DFT results

r²SCAN gives the (111) surface of Ca2Cu2Ag [Cmmm] a surface energy per unit area of 0.79 J/m2.
r²SCAN gives the (111) surface of Zr8N5 [C2/m] a surface energy per unit area of 2.15 J/m2.
r2SCAN+rVV10 predicts that the (111) surface of Zr3S [P42/n] has a surface energy per unit area of 1.78 J/m2.
r²SCAN predicts that a (10-10)-oriented surface of Zr3AsTe3 [P63/m] has a surface energy per unit area of 0.63 J/m2.
r²SCAN predicts that a (021)-oriented surface of Au3Zr [Pmmn] has a surface energy per unit area of 1.16 J/m2.
r²SCAN gives the (01-12) surface of Co3Te8 [R-3] a surface energy per unit area of 0.44 J/m2.
r2SCAN+rVV10 predicts that a (032)-oriented surface of wurtz-kesterite SnZnLi2S4 has a surface energy per unit area of 0.56 J/m2.
r²SCAN predicts that a (02-23)-oriented surface of Be3Ta2 [P-3m1] has a surface energy per unit area of 2.65 J/m2.
r2SCAN+rVV10 gives a (110)-oriented surface of Zr2N [P42/mnm] a surface energy per unit area of 2.41 J/m2.
r2SCAN+rVV10 predicts that a (310)-oriented surface of GaLa3O [Pm-3m] has a surface energy per unit area of 1.13 J/m2.
r²SCAN predicts that the (103) surface of stannite Cu2ZnSiTe4 [I-42m] has a surface energy per unit area of 0.44 J/m2.
r²SCAN gives a (001)-oriented surface of Sc4YLa3O12 [Pm] a surface energy per unit area of 1.28 J/m2.